First-principles data

At the r2SCAN level, Al2Co2Ni2CuAg in Cmmm, No. 65 (remark: doubtful: it includes the strain energy of another functional's geometry) shows a ΔH_mix relative to AlCoNiCu (Pmmm) and AlCoNiAg (Pmmm) of 9.647 meV/atom.